Compound, Symmetry, Case, Functional, Remark, Result
ordered AlP0.125As0.375Sb0.5, "Pm, no. 6", -, DFT (PBEsol), -, calculated largest energy gap near the Fermi level 0.577 eV; calculated energy gap between occupied and unoccupied states 0.577 eV
ZrTiZnGa, "I-4m2, no. 119", -, PET-MAD-S 1.6 (machine-learned potential), -, formation energy -0.41 eV/atom
TaWMo2, "Immm, no. 71", -, PET-OMAD-S (machine-learned potential), -, cell volume per atom 15.9 Å³/atom
MgY4AuZn2, "R-3m, no. 166", "Y_{Mg}× defect, 32-atom cell, chemical potentials of the pure elements", r²SCAN+SOC, doubtful: it includes the strain energy of another functional's geometry, E_form 1.25 eV
LuBiO4, "C2/c, no. 15", -, HSEsol+SOC, -, electron effective mass m* 0.32 m0
LaAuS2, "C2/m, no. 12", "Pr_{La} defect, site fraction 1/9", PET-OMat-S+D3(BJ) (machine-learned potential), -, substitution energy E_sub 0.35 eV
(100) WZnAl2 surface, "I-4m2, no. 119", 5.5 Å slab, hybrid DFT (HSE06), doubtful: it includes the strain energy of another functional's geometry, γ_surf 2.47 J/m²
CaAl2Te4, I422, -, DFT (PBEsol), -, cell volume per atom 30.3 Å³/atom
(001) FeZn2 surface, "I4_1/amd, no. 141", 10.9 Å slab, MACE-MPA-0 (machine-learned potential), -, γ_surf 1.59 J/m²
Ni2Ge3O8, C2/m, -, DFT-LDA, -, net magnetization 0.31 μB/atom
(100) FeRhNi2 surface, "I4/mmm, no. 139", 7.1 Å slab, HSE12s, -, net magnetization 1.60 μB/atom
CaMgAgGa, "F-43m, no. 216", -, DFT (PBEsol), -, bulk elastic modulus 52 GPa